| crystal | space group | theory | result |
|---|---|---|---|
| triclinic C19H15F3N2 | P-1, #2 | r2SCAN+rVV10 | electron mass (at 19° from [1−10]) 5.4 m_e; electron mass (at 13° from [110]) 7.4 m_e; electron mass (at 12° from the normal to the ab plane) 14 m_e |
| monoclinic KTlS | P21/m, #11 | r2SCAN+rVV10 | electron mass (along b) 0.34 m_e; electron mass (at 13° from the normal to the bc plane) 0.48 m_e; electron mass (at 13° from c) 0.65 m_e |
| trigonal HgFe2Br6Cl2 | P-3, #147 | r2SCAN+U+rVV10 | electron mass (in the ab plane) 4.7 m_e; electron mass (along c) 39 m_e |
| triclinic Sn(AsO4)(OH) | P-1, #2 | r²SCAN | electron mass (at 20° from [111]) 0.41 m_e; electron mass (at 22° from [1−10]) 0.43 m_e; electron mass (at 5° from [11−1]) 0.45 m_e |
| rhombohedral ordered Rb0.5K0.5Ti2P3O12 | R-3, #148 | r²SCAN | electron mass (in the ab plane) 12 m_e; electron mass (along c) 9.7 m_e |
| orthorhombic BaLaCuSeS2 | Cmcm, #63 | r2SCAN+rVV10 | electron mass (along a) 0.42 m_e; electron mass (along c) 1.0 m_e; electron mass (along b) 1.1 m_e |
| monoclinic Sr4Cu2O7 | P21/c, #14 | r²SCAN | electron mass (along b) 2.1 m_e; electron mass (at 6° from the normal to the bc plane) 3.1 m_e; electron mass (at 6° from c) 5.4 m_e |
| monoclinic K2Na2Gd4Nb2O13 | C2/c, #15 | r²SCAN | electron mass (along c) 12 m_e; electron mass (along b) 26 m_e |